rev-vdW-DF2 predicts that the band of the antisymmetric Si-C stretch of CH3 bonded to Ru and Si (one mode per cell) at the reacting site before the step SiMe3* → SiMe2* + Me* (earlier: SiMe3(NMe2) dissociates at its bond to NMe2) on clean (0001) surface of ruthenium (cell area 1.0 nm²) (remark: such values missed their lab check in r2SCAN+rVV10) has a harmonic wavenumber of 599 cm-1.

B3LYP-D4/C-PCM predicts that NH3-promoted aqueous hydrolysis of the Si-H bond of the native-oxide-on-silicon model cluster Si(OSiH3)2(SiH3)-H (3 additional explicit water molecules, 1 M etchant, associative mechanism) (remark: this method missed its lab check) has a Gibbs energy rise at 25 °C (between the two points that set ωB97M-V's barrier) of 74.2 kJ/mol.

HSE06 on r²SCAN geometries predicts that a Zn atom (with a share of the trapped electrons; neighbours O at 1.97, 1.98 and 2.19 Å; nearest metal In at 2.62 Å; 2.77 Å from the defect) at interstitial H (charge -1; as a hydroxyl; nearest metals Zn at 2.4 Å, Ga at 2.4 Å, In at 2.7 Å, Zn at 2.8 Å and Zn at 2.8 Å) in amorphous mixed oxide of indium, gallium and zinc in the atomic proportions 1:3:2 (remark: such values missed their lab check; a learned potential made the glass; metals trap two of the electrons, and in HSE06 such forms are almost never as stable as charge +1) has a quadrupole coupling C_Q of ⁶⁷Zn of 26.0 MHz and a field-gradient asymmetry η of 0.28.

RPBE predicts that Zn at the bcc Mo Σ11 (113)[1-10] symmetric tilt boundary (area per solute atom of 0.99 nm²) (remark: the same calculation in r2SCAN missed its lab check) has a segregation energy from a substitutional site in bulk Mo (negative if bound) (most stable site) of -0.54 eV.

HSE gives an Al substitutional neighboring a C self-interstitial in diamond (C) (charge 0, spin 1/2, about C1 symmetry, nucleus: Al with 5 C at 1.79 to 2.24 Å, part of the defect, 4.11 Å from the atom with the most spin) a quadrupole coupling eQVzz/h of ²⁷Al of 26.2 MHz, a field-gradient asymmetry η of 0.07, a net spin on the atom (in its Voronoi cell) of 0.004 electrons, a net p spin on the atom (in its PAW sphere) of 0.002 electrons and a net d spin on the atom (in its PAW sphere) of 0.001 electrons.

HISS predicts that a near-interface Si2O≡Si• center with added S in HfO2/Si(001) (0.5 Å inside the Si from interface 1, where its top (001) surface meets HfO2) (remark: one site in one model; the site was built around H, so may be tight; a lower structure may be missing; the passivant also bonds to other atoms; not checked against measurements) has a binding energy (positive if bound) relative to a free S atom (charge 0 before and after) of 3.73 eV, a binding energy (positive if bound) relative to a free S atom (charge -1 before and after) of 4.78 eV, a binding energy (positive if bound) relative to a free S atom (Fermi level at mid-gap of Si) of 4.12 eV and a binding energy (positive if bound) relative to a free S atom (Fermi level at the CBM of Si) of 4.78 eV.

rev-vdW-DF2 predicts that Al(C2H5)3Cl(ads) → Al(C2H5)2Cl(ads) + C2H5(ads) on η2-phase CuAl(001), Al/Cu-terminated, Miller indices referred to axes b < c < a (remark: this method missed its lab check) has an activation barrier from the adsorbed reactant of 0.46 eV.

r²SCAN+rVV10 predicts that a top Hf atom (originally bonded to 6 F) carrying 3 C2H5 (the surface has 3 F fewer) on HfOF2 in the amorphous phase (1.39 nm² surface cell) (remark: one site of one small amorphous model) has a Bader charge of the Hf atom of 2.41 e, a total Bader charge of the ligands of -1.46 e, an outward displacement of the Hf atom of 0.10 Å, a length of the Hf atom's shortest bond to the surface of 2.08 Å and a number of the Hf atom's remaining bonds to the surface of 3.

rev-vdW-DF2//r²SCAN+rVV10 predicts that the reaction HF(g) → F(surface) + 1/2 H2(g) on F-covered Cu(100) at a coverage of 7.9 F atoms/nm², starting from the clean surface (1.01 nm² surface cell) (remark: r2SCAN+rVV10 missed its lab check) has a mean reaction energy (from zero up to this coverage) of -0.19 eV.

PBEsol on HSE06 geometries predicts that an O vacancy with added H and F (charge +2; 1.5 Å into the amorphous Al2O3 from the interface; nearest its centre are F at 1.2 Å, Al at 1.4 Å and O at 1.7 Å) in a stack of non-crystalline Al2O3 layer over a non-crystalline In3GaZn2O8 underlayer (remark: atoms' shifts narrowly missed their lab check; one small model of the interface; includes a wider rearrangement of the stack) has an initial-state Al 2p binding-energy shift caused by the defect (one atom 3.3 Å from the defect's centre) of 0.40 eV, an initial-state Al 2p binding-energy shift caused by the defect (one atom 3.4 Å from the defect's centre) of 0.30 eV, an initial-state O 1s binding-energy shift caused by the defect (one atom 3.4 Å from the defect's centre) of 2.89 eV, an initial-state O 1s binding-energy shift caused by the defect (one atom 3.5 Å from the defect's centre) of 0.58 eV, an initial-state O 1s binding-energy shift caused by the defect (one atom 3.8 Å from the defect's centre, the lower in value of 2 sorts there) of 0.41 eV and an initial-state O 1s binding-energy shift caused by the defect (one atom 3.8 Å from the defect's centre, the higher in value of 2 sorts there) of 1.02 eV.

optB88-vdW//rev-vdW-DF2 gives the reaction Ir(EtCp)(chd)* → Ir(cyclo[CH2CHCHCHCHCH])(EtCp)* + H* on Ir(111) precovered with 5.6 CO per nm² (1.61 nm² cell, chd: 1,3-cyclohexadiene) (remark: the same calculation in rev-vdW-DF2 missed its lab check on clean surfaces' barriers; any barrier to entering the layer is left out) an energy of the transition state relative to the gas-phase reactant of -0.72 eV.

r²SCAN-D4//ωB97X-D3(BJ) predicts that the reactant complex of the gas-phase protolysis Ta(CH3O)2(NH2)3 + NH3 → Ta(CH3O)(NH2)4 + CH3OH (singlet) (remark: not checked against measurements) has an enthalpy at 298 K relative to the separated reactants of -24.6 kJ/mol.

rev-vdW-DF2 gives a parallel bilayer of GeI2 in AbC CaB stacking (stacking order: bottom → top, anions: uppercase) (remark: not checked against measurements; sensitive to the choice of valence shells) an energy relative to AbC AbC stacking of 75.56 meV per unit cell and an interlayer spacing between the facing atomic planes of 4.061 Å.

RPBE on r²SCAN geometries gives vacancy-mediated Cu diffusion in ScAl intermetallic (Pm-3m) (substitutional on the Al site, paired with V_Al) (remark: not checked against measurements; the whole cell distorts, so it may depend on the cell's size; activation energies built on it missed their lab check) a migration barrier (in all three dimensions) of 2.37 eV and a top of the highest hop in which the guest moves (above the lowest guest-vacancy pair) of 2.37 eV.

RPBE//r²SCAN+rVV10 gives the etch step *Zr + *OH + HCl(g) → *Zr-Cl + H2O(g) (HCl turning OH into H2O; once the site has reacted with 1 HCl) on clean monoclinic ZrO2(001) surface (1.07 nm² surface cell) (remark: not checked against measurements; includes a rearrangement after desorption; the reference surface relaxed to a lower form; the surface is metastable, as it has a lower form) a desorption energy of the gaseous product of -0.34 eV.

CCSD(T) with measured sublimation enthalpies and rev-vdW-DF2's formation energy of the solid gives the reaction Sc(MeCp)3(g) + Si2Cl6(g) → ScSi(s) + 1/2 MeCpH(g) + 5/2 cyclo[C(CH2)CHCHCHCH](g) + SiCl4(g) + 2 HCl(g) (MeCpH: 1-methylcyclopentadiene) a reaction enthalpy at 298 K of 6.11 eV.

r²SCAN gives an O atom (bonded to 1 Ga and 3 Zn; 3.29 Å from the defect) at interstitial H (charge +1; as a hydroxyl; nearest metals Zn at 2.5 Å, Zn at 2.5 Å, Zn at 2.5 Å, Zn at 2.8 Å and Zn at 2.8 Å) in amorphous Ga-Zn mixed oxide with a molar Ga-to-Zn ratio of 1:2 (remark: not checked against measurements; a learned potential made the glass; without the cell's charged background, about 0.2 eV higher per unit of positive charge; with the core hole its sign may differ) an initial-state O 1s binding-energy shift (relative to its element's mean in the defect-free film) of 0.45 eV and an initial-state O 1s binding-energy shift (relative to the same atom without the defect) of -0.09 eV.

HISS gives an O vacancy near the amorphous SiO2/β-Ga2O3(-201) interface (site 3.0 Å inside β-Ga2O3, measured from interface 2, coordinated by 4 Ga) (remark: one site in one model; a metastable level in HSE06; includes a wider rearrangement of the stack; not converged with the cell's size; the same calculation in HSE06 missed its lab check) a transition level above valence band of β-Ga2O3 (+2/+1) of 4.63 eV.

DD-r²SCAN + one-dimensional multiphonon theory with HSE06 coupling gives In substituting for Zn neighboring a Zn vacancy in B4 ZnO (total spin moment of 2 μB in the +1 charge state and 1 μB in the 0 charge state) (remark: from an extrapolated curve; other routes probably dominate; such values missed their lab check badly, and real capture can be far faster) a direct multiphonon capture cross-section at 300 K (electron capture at charge +1) of 6.3e-21 cm².

DD-PBE0 on HSE06 geometries gives C substituting for Al neighboring Ga substituting for Al in alpha-Al2O3 (charge 0, spin 1/2, about C1 symmetry, nucleus: Ga with 6 O at 1.79 to 2.23 Å, part of the defect, 3.18 Å from the atom with the most spin) (remark: this charge is never the stable one; the sign means little, as η is near 1) a quadrupole coupling eQVzz/h of ⁶⁹Ga of -29.9 MHz.

r²SCAN+rVV10 predicts that the band of the N-H stretch of hydrogen-bonded NH bonded to two Si (one mode per cell) at the reacting site after the step N-H* + SiMe3(NMe2) → N-SiMe3* + HNMe2 on NH2/NH-terminated β-Si3N4(10-10) (4.5 NH2 nm⁻², 4.5 NH nm⁻²) (cell area 1.3 nm²) (remark: such values missed their lab check in r2SCAN+rVV10; the product may have lower forms; rough for a hydrogen-bonded group) has an anharmonic wavenumber (Morse estimate) of 3180 cm-1.

GGA-PBEsol gives the band of the antisymmetric C-H stretch of CH3 bonded to C (4 modes per cell) at the reacting site before the step O-SiH2(NEt2)* + H2O → O-SiH2(OH)* + HNEt2 (earlier: SiH2(NEt2)2 binds at O-H and loses NEt2 as HNEt2) on a-InGaZnO4 (6.9 OH/nm²) (cell area 1.2 nm²) (remark: not checked against measurements; one small patch, and a learned potential made the glass) an infrared intensity (per cell, field normal to the surface) of 28 km/mol.

G0W0@ωB97X-D3(BJ)//ωB97X-D3(BJ) gives gaseous ZnCl2(PMe3) (name: dichloro(trimethylphosphine)zinc) (remark: not checked against measurements) a binding energy of occupied level 14 (counted from the highest, with levels of like energy grouped) of 23.3 eV, a binding energy of occupied level 15 (counted from the highest, with levels of like energy grouped) of 23.7 eV and a binding energy of occupied level 16 (counted from the highest, with levels of like energy grouped) of 25.5 eV.

binary-encounter-Bethe (BEB) theory on G0W0 levels//ωB97X-D3(BJ) gives gaseous BH2(PH3) (name: dihydrido(phosphine)boron) (remark: not checked against measurements) a total electron-impact ionization cross section at 8 eV of 0.229 Å², a total electron-impact ionization cross section at 10 eV of 0.655 Å², a total electron-impact ionization cross section at 12 eV of 1.00 Å², a total electron-impact ionization cross section at 15 eV of 1.99 Å², a total electron-impact ionization cross section at 20 eV of 4.02 Å² and a total electron-impact ionization cross section at 30 eV of 6.64 Å².

DD-PBE0 on HSE06 geometries gives La substituting for Hf neighboring Nb substituting for Hf in m-HfO2 (charge +2, spin 1, about C1 symmetry, nucleus: Hf with 7 O at 2.00 to 2.42 Å, 7.44 Å from the atom with the most spin) (remark: the isotropic part lacks core polarization) an isotropic ¹⁷⁷Hf hyperfine coupling a of -12.0 MHz and an axial ¹⁷⁷Hf hyperfine coupling b (A∥ = a + 2b) of 0.52 MHz.

transition-state theory on ωB97M-V//r²SCAN+rVV10 predicts that the reaction AsH2C(CH3)3(g) → AsHC(CH3)3* + H* (dissociative adsorption; AsHC(CH3)3 goes to the Ga atom and H to the As atom) at two top atoms that face each other across a trough (bare Ga and bare As) on clean (110) face of GaAs (1.35 nm² surface cell) (remark: r2SCAN+rVV10 missed its lab check on barriers) has a log10 of the rate constant of crossing the barrier in s⁻¹ (from the adsorbed state, 400 °C) of 6.6, a log10 of the rate constant of crossing the barrier in s⁻¹ (from the adsorbed state, 550 °C) of 7.7 and a log10 of the rate constant of crossing the barrier in s⁻¹ (from the adsorbed state, 700 °C) of 8.5.

ωB97X-D3(BJ) gives the transition state of the gas-phase ligand exchange SiH2F2 + AlH3 → SiH3F + AlH2F (singlet path) a Si-F distance (breaking bond) of 1.90 Å, a Si-F Mayer bond order (breaking bond) of 0.50, a Al-H distance (breaking bond) of 1.73 Å, a Al-H Mayer bond order (breaking bond) of 0.41, a Si-H distance (forming bond) of 1.65 Å and a Si-H Mayer bond order (forming bond) of 0.53.

HSE predicts that Al on Ge's site next to Al on Ge's site in diamond-cubic Ge (Fd-3m) (net spin 0 μB at charge 0 and 1 μB at charge -1) (remark: the pair isn't bound at some charges; one charge would lose its carrier to a band) has a mass-weighted displacement ΔQ between the charge states (0/-1) of 1.33 amu^½ Å and a largest displacement of an atom between the charge states (0/-1) of 0.08 Å.

LDA on r²SCAN+rVV10 geometries gives a free-standing (011) slab of polar orthorhombic (Pca21) Hf0.5Zr0.5O2 with 8 cation layers (polar axis: c, ordering: alternate Hf and Zr planes, cell area: 37 Å², adsorbed per face: 3 H2O/cell, positive-to-negative face transfer: 1 H⁺/cell) (remark: not checked against measurements; some molecules are loosely bound and turn easily; sensitive to the arrangement of H) a vacuum level at the polarization's positive face minus that at its negative face of -0.71 eV.

a collision-limit estimate on CCSD(T)//PBE0-D3(BJ) gives the gas-phase reaction Ti(OMe)3(OSiMe3) → Ti(OMe)3 + OSiMe3 (remark: not checked against measurements) a log10 of an upper bound on the high-pressure rate constant in s⁻¹ (200 °C) of -33.3, a log10 of an upper bound on the high-pressure rate constant in s⁻¹ (300 °C) of -24.0 and a log10 of an upper bound on the high-pressure rate constant in s⁻¹ (400 °C) of -17.4.

r²SCAN+rVV10 predicts that monoclinic (P21/c) Hf0.5Zr0.5O2 with N on 3.12% of the anion sites and compensating vacancies on 1.56% of the O sites (clamped to the polar phase's (111) plane at 0% biaxial strain, in its own lowest orientation, one quasi-random Hf16Zr16O61N2 cell) (remark: the monoclinic phase is strongly distorted) has a volume per cation site of 35.31 Å³ and a mean in-plane stress (positive if tensile) of 3.4 GPa.

r²SCAN-D4/SMD//B3LYP-D4 with no outer waters gives the aqueous equilibrium [Ce(H2PO4)(H2O)7]²⁺ + H2PO4⁻ ⇌ [Ce(H2PO4)2(H2O)6]⁺ + H2O (ligand, in any protonation state: phosphate) (remark: the same calculation in ωB97M-V/SMD missed its lab check; the method's mean absolute error on like measurements is 10.1 log units; Ce's f orbital was held fixed, which can move it by several kJ/mol) a log10 of the binding constant at 25 °C of 9.9.